Calculated properties

Electrons in Ag2InF5 in Cmcm was studied in HSE06+SOC, where its Seebeck coefficient at 900 K (doping 1e+18 per cm³) equals -557 μV/K, its Seebeck coefficient at 900 K (doping 1e+19 per cm³) equals -360 μV/K and its Seebeck coefficient at 900 K (doping 1e+20 per cm³) equals -175 μV/K.

Within HSE06+SOC, conduction-band electrons in Ba2 Bi2 Mg1 in Ibam, #72 is found to have a Seebeck coefficient at 900 K (doping 1e+18 per cm³) of -56 μV/K, a Seebeck coefficient at 900 K (doping 1e+19 per cm³) of -333 μV/K, a Seebeck coefficient at 900 K (doping 1e+20 per cm³) of -259 μV/K and a Seebeck coefficient at 900 K (doping 1e+21 per cm³) of -116 μV/K.

Conduction-band electrons in F6 Ga1 La1 in Fm-3m, #225 was studied in r²SCAN+SOC (remark: The electrons are so heavy that they may hop rather than move in bands, which the calculation assumes), where its Seebeck coefficient at 900 K (doping 1e+18 per cm³) equals -955 μV/K, its Seebeck coefficient at 900 K (doping 1e+19 per cm³) equals -762 μV/K, its Seebeck coefficient at 900 K (doping 1e+20 per cm³) equals -565 μV/K and its Seebeck coefficient at 900 K (doping 1e+21 per cm³) equals -370 μV/K.

Holes in Ba3In2O6 in I4/mmm was studied in HSE06+SOC, where its Seebeck coefficient at 900 K (doping 1e+18 per cm³) equals 683 μV/K, its Seebeck coefficient at 900 K (doping 1e+19 per cm³) equals 485 μV/K, its Seebeck coefficient at 900 K (doping 1e+20 per cm³) equals 288 μV/K and its Seebeck coefficient at 900 K (doping 1e+21 per cm³) equals 104 μV/K.

Conduction-band electrons in Cu3 Na1 Te2 in R-3m, #166 was studied in r²SCAN+SOC (remark: The undoped crystal's own electrons and holes change the coefficient by 10 μV/K or more up to 10¹⁸ per cm³ at 600 K and up to 10¹⁹ at 900 K, and the second set's often at heavier doping and lower temperature too. Those values hang on the gap, and on giving electrons and holes the same relaxation time. r2SCAN usually makes a gap too narrow. HSE06 gives these bands a gap of 0.79 eV), where its Seebeck coefficient at 900 K (doping 1e+18 per cm³) equals -242 μV/K, its Seebeck coefficient at 900 K (doping 1e+19 per cm³) equals -266 μV/K and its Seebeck coefficient at 900 K (doping 1e+20 per cm³) equals -194 μV/K.

Within r²SCAN+SOC, conduction-band electrons in B3 Be3 F4 Na1 O9 Sr3 in R3m, #160 is found to have a Seebeck coefficient at 900 K (doping 1e+18 per cm³) of -556 μV/K, a Seebeck coefficient at 900 K (doping 1e+19 per cm³) of -360 μV/K and a Seebeck coefficient at 900 K (doping 1e+20 per cm³) of -174 μV/K.

Hole carriers in ordered BeTe0.75Se0.25 in P-4m2, #115 was studied in r²SCAN+SOC, where its Seebeck coefficient at 900 K (doping 1e+18 per cm³) equals 598 μV/K, its Seebeck coefficient at 900 K (doping 1e+19 per cm³) equals 402 μV/K, its Seebeck coefficient at 900 K (doping 1e+20 per cm³) equals 219 μV/K and its Seebeck coefficient at 900 K (doping 1e+21 per cm³) equals 78 μV/K.

Hole carriers in Bi1 Cu1 S2 in Pnma, #62 was studied in r²SCAN+SOC (remark: The undoped crystal's own electrons and holes change the coefficient by 10 μV/K or more up to 10¹⁹ per cm³ at 600 K and up to 10²⁰ at 900 K, and the second set's often at heavier doping and lower temperature too. Those values, of which some even have their sign reversed, hang on the gap, and on giving electrons and holes the same relaxation time. r2SCAN usually makes a gap too narrow. HSE06 gives these bands a gap of 1.07 eV), where its Seebeck coefficient at 900 K (doping 1e+18 per cm³) equals -167 μV/K, its Seebeck coefficient at 900 K (doping 1e+19 per cm³) equals -48 μV/K, its Seebeck coefficient at 900 K (doping 1e+20 per cm³) equals 344 μV/K and its Seebeck coefficient at 900 K (doping 1e+21 per cm³) equals 206 μV/K.

Within HSE06+SOC, conduction-band electrons in ordered Cd0.2Zn0.8Se in I-4m2, #119 is found to have a Seebeck coefficient at 900 K (doping 1e+18 per cm³) of -381 μV/K, a Seebeck coefficient at 900 K (doping 1e+19 per cm³) of -194 μV/K and a Seebeck coefficient at 900 K (doping 1e+20 per cm³) of -62 μV/K.

Within r²SCAN+SOC, hole carriers in Al1 H1 O4 Sr3 in I4/mcm, #140 is found to have a Seebeck coefficient at 900 K (doping 1e+18 per cm³) of 816 μV/K, a Seebeck coefficient at 900 K (doping 1e+19 per cm³) of 617 μV/K, a Seebeck coefficient at 900 K (doping 1e+20 per cm³) of 419 μV/K and a Seebeck coefficient at 900 K (doping 1e+21 per cm³) of 221 μV/K.

Within r²SCAN+SOC, electrons in Cs2AgInCl6 double perovskite in Fm-3m is found to have a Seebeck coefficient at 900 K (doping 1e+18 per cm³) of -482 μV/K, a Seebeck coefficient at 900 K (doping 1e+19 per cm³) of -287 μV/K and a Seebeck coefficient at 900 K (doping 1e+20 per cm³) of -117 μV/K.

Within HSE06+SOC, hole carriers in wurtzite aluminium phosphide in P63mc, #186 is found to have a Seebeck coefficient at 900 K (doping 1e+18 per cm³) of 699 μV/K, a Seebeck coefficient at 900 K (doping 1e+19 per cm³) of 501 μV/K, a Seebeck coefficient at 900 K (doping 1e+20 per cm³) of 307 μV/K and a Seebeck coefficient at 900 K (doping 1e+21 per cm³) of 137 μV/K.